{"compound": "Sn2NbSe2S4", "space_group": "C2/m", "method": "r2SCAN+D3(BJ)", "smallest first-neighbour distance of sulfur [angstrom]": 2.507, "maximum first-shell S–neighbour separation r_max [angstrom]": 2.633}
{"compound": "Ge4SSe2Te", "space_group": "P2/m", "method": "r2SCAN", "smallest first-neighbour distance of sulfur [angstrom]": 2.784, "maximum first-shell S–neighbour separation r_max [angstrom]": 2.795}
{"compound": "Hf3SSe3Te2", "space_group": "Cm", "method": "r2SCAN+rVV10", "smallest first-neighbour distance of sulfur [angstrom]": 2.531, "maximum first-shell S–neighbour separation r_max [angstrom]": 2.547}
{"compound": "Pb9Sb8S21", "space_group": "C2/c", "method": "HSE06", "smallest first-neighbour distance of sulfur [angstrom]": 2.393, "maximum first-shell S–neighbour separation r_max [angstrom]": 3.278}
{"compound": "Al8C2S7O", "space_group": "Cm", "method": "HSE06", "smallest first-neighbour distance of sulfur [angstrom]": 2.221, "maximum first-shell S–neighbour separation r_max [angstrom]": 2.402}
{"compound": "CsNaZnS2", "space_group": "C2/c", "method": "HSE06", "smallest first-neighbour distance of sulfur [angstrom]": 2.371, "maximum first-shell S–neighbour separation r_max [angstrom]": 2.417}
{"compound": "V5S8", "space_group": "C2/m", "method": "r2SCAN", "smallest first-neighbour distance of sulfur [angstrom]": 2.289, "maximum first-shell S–neighbour separation r_max [angstrom]": 2.491}
{"compound": "CdSnSSe", "space_group": "Pmm2", "system": "at 8 GPa", "method": "r2SCAN+rVV10", "remark": "doubtful", "smallest first-neighbour distance of sulfur [angstrom]": 2.571}